crystal & symmetry & system & method & remark & result & expt. \\
\hline
RbCdPO4 & P63 & - & r2SCAN+rVV10 & - & cell volume per atom 16.6 A^3/atom & - \\
BaAl$_2$Sn$_2$ (1 0 5) surface & I4/mmm & - & DFT-r2SCAN & - & surface energy γ 0.47 J/m^2 & - \\
CaTiBr6 & R3 & - & rev-vdW-DF2 & - & ρ$_{calc}$ 3.84 g/cm^3 & - \\
CsCl-type RuSi & Pm$\bar{3}$m & - & DFT-PBEsol & - & cell volume per atom 12.3 A^3/atom & - \\
K2NiF4-type Ca$_2$SiO$_4$ & - & - & DFT-r2SCAN & - & net spin moment 0.00 Bohr magnetons per atom & - \\
SrMg$_2$H$_6$ & P4/mmm & - & DFT-r2SCAN & - & formation enthalpy -0.41 eV/atom & - \\
KNa$_3$Ba$_2$O$_4$ & Cmme & - & DFT-r2SCAN & - & ρ$_{calc}$ 4.09 g/cm^3; ΔE vs. competing phases 116 meV per atom; cohesive energy 3.73 eV/atom & - \\
LaTaO$_2$F$_4$ & I4/m & - & a fit to the RPA's screening (on r2SCAN's bands) & - & screening wavenumber 1.36 Å⁻¹ & - \\
MgAg$_2$Zn & Fm$\bar{3}$m & - & DFT-r2SCAN & - & formation enthalpy -0.13 eV/atom & - \\
Ti$_3$As$_4$Se$_2$S$_4$ & P$\bar{3}$m1 & - & DFT-r2SCAN & - & formation enthalpy -0.99 eV/atom & - \\
H3C–Si–S–Si–OH dimers & - & - & VASP (PBE, initial state) & - & ΔE$_B$(O 1s) 0.04 eV; Si 2p core-level shift of the left atom 0.60 eV & - \\
TlBi2CuS4 & Cm & - & DFT-r2SCAN & - & net spin moment 0.00 Bohr magnetons per atom & - \\
BAs, doped with 10^18.55 cm⁻³ Be, grown at 900 °C with anion share 1 & - & - & our DFT code (r2SCAN) & - & log10 of the p-type carrier density in 1/cm³ 18.48; chemical potential excess over saturation -0.443 eV & - \\
niobium-doped WS$_2$ containing 30 mol% MoS$_2$, with a dopant concentration of 10^20.7 cm⁻³, after growth in 10^−4 bar of hydrogen at 900 °C and anion share 1 followed by annealing at 550 °C & - & - & VASP (PBEsol with hybrid band edges) & hydrogen from H2 or its compound with the anion, whichever gives it the lower chemical potential & log10 of the p-type carrier density in 1/cm³ 20.70; log₁₀ solid solubility (cm⁻³) 20.40; chemical potential excess over saturation 0.300 eV & - \\
Rb$_2$BeS$_2$ & Ibam & - & DFT-HSE06 & - & theoretical E$_g$ (direct) 4.31 eV & - \\
14 µm of 3C-C, doped to 2e15 cm⁻³ & - & - & Band-to-band tunnelling model with HSE06 gap and PBE momentum matrix elements & an upper limit & log₁₀ of the tunnelling current density J$_t$ at the breakdown voltage -20 A/cm² & - \\
Pb2Sb2O7 & Ima2 & - & DFT-r2SCAN & - & hydrogenic donor binding energy 28.68 meV; a$_B$* of a hydrogen-like donor 10.5 Å; static permittivity ε$_s$ in the screened Coulomb potential of a point charge 24.0 & - \\
AgBiO$_2$ & P2$_1$/m & - & r2SCAN+rVV10 & - & net spin moment 0.00 Bohr magnetons per atom & - \\
NbPt$_2$ (1 1 0) surface & Immm & - & DFT-PBE & - & surface energy γ 1.85 J/m^2 & - \\
Tl$_3$AlF$_6$ & C2/m & - & r2SCAN+rVV10 & - & ρ$_{calc}$ 7.50 g/cm^3; ΔE vs. competing phases -16 meV per atom; cohesive energy 4.36 eV/atom & - \\
ScOs$_3$B$_4$ & Cmcm & - & DFT-r2SCAN & - & formation enthalpy -0.50 eV/atom & - \\
AgCuI$_2$ & P$\bar{4}$m2 & hydrogen in an interstitial position (H$_\text{i}$) & the study of a defect (r2SCAN+rVV10, against HSE06's band edges) & - & energy of formation of the defect with the Fermi energy at the gap centre, in the growth limit that favours it 1.53 eV & - \\
palmierite-type Ba$_3$Nb$_2$O$_8$ & - & - & DFT-r2SCAN & - & formation enthalpy -3.16 eV/atom & - \\
Si: the Si(001) surface with 1 Ge, 1 P and 3 H added, structure faa519 & - & - & DFT-r2SCAN & - & E − E$_{initial}$ -2.72 eV & - \\
Ca$_2$OsH$_6$ & Fm$\bar{3}$m & - & the study of doping limits (r2SCAN, against HSE06's band edges) & - & p-type Fermi-level pinning energy above the valence-band maximum 0.88 eV; n-type doping limit (E$_{CBM}$ − E$_F$) -0.13 eV & - \\
Co$_2$Si$_2$Sm & I4/mmm, #139 & - & DFT-r2SCAN & 4f moments left out & net spin moment 0.00 Bohr magnetons per atom & - \\
Sr$_3$Be$_4$N$_4$Te & P4/nbm & - & DD-r2SCANH with spin-orbit coupling & - & theoretical band gap 2.62 eV & - \\
t-PtBi$_2$ & - & - & r2SCAN+rVV10 & - & ρ$_{calc}$ 13.05 g/cm^3; ΔE vs. competing phases 51 meV per atom; cohesive energy 3.96 eV/atom; N(E$_F$) 0.30 per eV per atom & PtBi2 (pyrite, Pa-3): density = 13.526 g/cm³ (298 K) \\
Zr$_2$TcCo & Fm$\bar{3}$m & - & DFT-r2SCAN & - & cell volume per atom 17.1 A^3/atom & - \\
Ba$_2$SrBr$_6$ & Immm & - & r2SCAN+rVV10 & - & formation enthalpy -2.49 eV/atom & - \\
Bi2ZnTiO6 & I4mm & - & DFT-HSE06 & - & theoretical E$_g$ (direct) 3.80 eV & - \\
RbLaS₂ & R3̄m & - & DFT-r2SCAN & - & ρ$_{calc}$ 3.88 g/cm^3; ΔE vs. competing phases -156 meV per atom; cohesive energy 4.82 eV/atom & - \\